compound & space group & method & Y–neighbour distance averaged over the 4 closest atoms [Å] \\
\hline
LuYBa$_{2}$O$_{5}$ & P1 & HSE06 hybrid DFT & 2.188 \\